{"compound": "V_O near the a-Al₂O₃/a-InGa₃Zn₂O₈ interface", "system": "5.2 Å into the amorphous Al2O3 from interface 1, total charge +1, reaction: H in the O vacancy → the vacancy + H on a nearby anion", "method": "HISS + transition-state theory with a kT/h prefactor", "remark": "one path at one site in one model; not checked against measurements", "log10(kf/s⁻¹) with zero-point energy correction at 125 °C": -20.1, "log10(kf/s⁻¹) with zero-point energy correction at 400 °C": -6.4}
{"compound": "Ga DB backed by three N atoms near the interface of SiO₂ with the polar faces of Al₀.₂₅Ga₀.₇₅N", "system": "0.6 Å into the Al0.25Ga0.75N from interface 1, the metal face, (0001), of Al0.25Ga0.75N against SiO2, total charge 0, reaction: among the atoms of Ga• + HF, a step that breaks O-H and forms O-H", "method": "HISS + transition-state theory with a kT/h prefactor", "remark": "one path at one site in one model; a more direct path may be much lower; the reactants have a lower arrangement; not checked against measurements", "log10(kf/s⁻¹) with zero-point energy correction at 125 °C": -1.8, "log10(kf/s⁻¹) with zero-point energy correction at 400 °C": 4.5}
{"compound": "O vacancy near the interface of nitrided SiO2 on Si(001)", "system": "1.2 Å into the amorphous SiO2 from interface 1, total charge 0, reaction: Si-Si + H2 → Si-H + H-Si", "method": "r2SCAN + transition-state theory with a kT/h prefactor", "remark": "one path at one site in one model; not checked against measurements", "log10(kf/s⁻¹) with zero-point energy correction at 125 °C": -17.4, "log10(kf/s⁻¹) with zero-point energy correction at 400 °C": -4.8, "log10 of the backward rate constant in s⁻¹, including ZPE correction, at 125 °C": -13.0, "log10 of the backward rate constant in s⁻¹, including ZPE correction, at 400 °C": -2.2}
{"compound": "V_O near the interfaces of a HfO₂/SiO₂ bilayer on Si(001)", "system": "2.1 Å into the amorphous SiO2 from interface 3, the second interface of SiO2 with HfO2, total charge 0, reaction: Si-Si + H2 → Si-H + H-Si", "method": "r2SCAN + transition-state theory with a kT/h prefactor", "remark": "one path at one site in one model; not checked against measurements", "log10(kf/s⁻¹) with zero-point energy correction at 125 °C": -7.0, "log10(kf/s⁻¹) with zero-point energy correction at 400 °C": 1.4, "log10 of the backward rate constant in s⁻¹, including ZPE correction, at 125 °C": -28.6, "log10 of the backward rate constant in s⁻¹, including ZPE correction, at 400 °C": -11.4}